ruthenium (space group P6$_{3}$/mmc, hexagonal), Mo impurity on the (0001) surface, substitutional Mo on an edge Ru site of the close-packed B-type step ({111}-like microfacet), one solute atom per 8.1 Å of step, unreconstructed stepped (01$\bar{1}$9) surface, alternating A- and B-type steps, average terrace width 10.5 Å
functional: DFT (PBEsol)
z − z(unrelaxed step edge): -0.12 Å
Δx from the unrelaxed step edge (+x towards the lower terrace): -0.07 Å
closest Mo-Ru contact: 2.49 Å

the aqueous cleavage of the Si-N bond of Si(NHSiH3)3-NH2 (a cluster model of silicon nitride) by F⁻, 3 further explicit waters, etchant at 1 mol/L, associative path
functional: DLPNO-CCSD(T)/CBS//B3LYP-D4 plus ωB97M-V/SMD solvation
remark: this method missed its lab check; ωB97M-V's Si-N barriers are far below those from measured etch rates
ΔG‡(25 °C, largest rise from reactants or any earlier minimum): 64.8 kJ/mol
log10 of the Eyring rate constant per bond (s⁻¹) at 25 °C and 1 M etchant: 1.4